Computed values

* MFM capacitor at V = 0 (film: Pca21 Hf₀.₅Zr₀.₅O₂ (001), both electrodes: TiN (111) with Ti termination), 8 cation planes thick, ordered alloy, rock-salt TiN strained to fit the film, abrupt single-domain model, polarization counted from cubic fluorite, with 1 O added for each outermost cation at its top interface, polarized toward the top interface, at the interface that the polarization points away from: r2SCAN+rVV10 (remark: not checked against measurements) areal number density of film Hf to electrode Ti contacts 12.6 per nm², closest Hf(film)···Ti(electrode) contact 2.92 Å, mean contact distance d(Hf_film–Ti_electrode) 3.39 Å